When cubic BaCoO₆PbU [F-43m] is calculated with OFR2 (remark: doubtful: the cell and its end members may not have kept one structure), the enthalpy of mixing ΔH_mix from the Fm-3m end members Ba₂UCoO₆ and Pb₂UCoO₆ is -2.462 meV/atom.